Calculated properties

compound	theory	remark	valence band discontinuity ΔEv (positive if higher in the film) [eV]	conduction band discontinuity ΔEc (positive if higher in the film) [eV]
bixbyite Tm2O3(110)/cubic Si(110) stack	r2SCAN+rVV10 with HSE06 band edges	4f levels left out	-3.84	0.690
tetragonal Ba2OTe(001)/cubic Cu3TaSe4(100) stack	r2SCAN+rVV10 with HSE06 band edges	-	0.436	0.457